First-principles data

When YAgBi2S5 (Cmc21) is calculated with r2SCAN+rVV10 and r2SCAN, the wavenumber of the most intense infrared band is 174 1/cm, the I$_{IR}$ of the strongest band is 1801 km/mol, the summed IR intensity ΣI_IR is 4572 km/mol and the highest LO frequency of the IR-active modes is 334 1/cm.
When thorium nitride fluoride (R$\bar{3}$m, No. 166) is calculated with DFT (r2SCAN), the first moment of the normalized thorium partial phonon density of states is 131 1/cm, the first moment of the normalized nitrogen partial phonon density of states is 464 1/cm and the first moment of the normalized fluorine partial phonon density of states is 250 1/cm.
When hole transport in BiAuOS (C2/m, No. 12) is calculated with r2SCAN with spin–orbit coupling (remark: The undoped crystal's own electrons and holes change the coefficient by 10 μV/K or more up to 10²⁰ per cm³ at 300 K, up to 10²⁰ at 600 K and up to 10²⁰ at 900 K, and the second set's often at heavier doping and lower temperature too. Those values hang on the overlap, and on giving electrons and holes the same relaxation time. r2SCAN can close a real gap. HSE06 gives these bands a gap of 0.03 eV), the peak thermoelectric power factor per relaxation time at 300 K is 4.9 ×10¹⁰ W/(m K² s), the peak thermoelectric power factor per relaxation time at 600 K is 14 ×10¹⁰ W/(m K² s) and the peak thermoelectric power factor per relaxation time at 900 K is 26 ×10¹⁰ W/(m K² s).
When B1 calcium monotelluride is calculated with r2SCAN with spin–orbit coupling, the intrinsic carrier concentration n$_i$ at T = 900 K is 2.8e+15 per cm³.